Within r2SCAN, ordered Hg₀.₂₅Zn₀.₇₅ [#62] is found to have a V/N of 17.6 Å³ per atom.
Within PBEsol with the coupling to phonons, Zr₂MoCd [#123] is found to have a Sommerfeld constant γ of 12.64 mJ/(mol K²).
Na₂SrSbH [#140] was studied in r2SCAN+rVV10, where its magnetic moment per atom equals 0.00 μB/atom.
HgZn₄Cl₆ [#17] was studied in r2SCAN+rVV10, where its V/N equals 24.0 Å³ per atom.
Sr2Y5As4 [P-3m1] was studied in r2SCAN, where its calculated bandgap equals 0.00 eV.
Within Boltzmann equation in PET-MAD, on a structure that the potential relaxed and DFT didn't, K₂Pt [#225] (temperature: 300) is found to have a proportion of lattice thermal conductivity due to interband phonon tunnelling at 300 K (Boltzmann transport, machine-learned interatomic potential) of 3 %, a four-phonon scattering fraction for heat-carrying phonons at 300 K (BTE, MLIP) of 9 % and a Λ at κ_cum/κ_L = 0.5 (MLP-based phonon BTE, 300 K) of 25.2 nm.
InAlWO₆ [#102] was studied in r2SCAN, where its density equals 7.15 g/cm3, its decomposition energy ΔE_d (compound minus competing phases) equals 34 meV per atom and its atomisation energy per atom equals 5.87 eV/atom.
Within an independent-particle absorption spectrum (r2SCAN, shifted to HSE06's gap), LiMg₄GaP₄ [#12] (gap: HSE06, wavelength: 589, thickness: 500) is found to have a calculated energy of the absorption threshold above the fundamental gap of 0.92 eV, a refractive index at 589 nm of 3.14 and a birefringence (λ = 589 nm) of 0.162.
Within a calculation of effective masses (r2SCAN on HSE06's structure, without spin-orbit coupling), zircon-type HfSiO₄ is found to have an average effective mass of holes of 2.45 m_e, a m*_DOS,e of 10.46 m_e, a m*_e along the lightest axis of 1.78 m_e, a largest principal value of the conduction-band effective mass tensor of 16.53 m_e, an energy separation to the next conduction band at the CBM of 0.09 eV and a m*_DOS,h of 3.65 m_e.
Within PBEsol, CaIn5Sn2 [I4/mmm] is found to have an Allen–Dynes logarithmic average frequency of 6.6 meV, an intrinsic London penetration depth of 41 nm, a clean-limit coherence length of 129 nm, a superconducting gap variation over the Fermi surface of 24 % and a twice the first moment of the Eliashberg function α²F(ω) of 75 meV².
Within r2SCAN+rVV10, cubic Cs₂NaFeCl₆ is found to have a density of 3.43 g/cm3, a decomposition energy ΔE_d (compound minus competing phases) of -8 meV per atom and an atomisation energy per atom of 3.47 eV/atom.
ThIr₃B₂ [#191] was studied in PBEsol, where its magnetic moment per atom equals 0.00 μB/atom.
W2O5Cl2 [C2/m] was studied in optB86b-vdW, where its magnetic moment per atom equals 0.00 μB/atom.
Within r2SCAN+rVV10, Y6B7F6 [Amm2] is found to have a magnetic moment per atom of 0.00 μB/atom.
Ca₂Y₅As₅ [#160] was studied in a learned potential, which relaxed it where DFT didn't, where its volume from machine-learning force field relaxation without DFT refinement equals 27.75 Å³ per atom, its ML-potential formation energy at its own relaxed geometry equals -1.414 eV/atom and its ML-predicted energy above hull at the ML-relaxed geometry equals 66 meV per atom.
LaNiPO [P4/nmm] was studied in r2SCAN, where its bulk resistivity at room temperature equals 59.0 μΩ cm.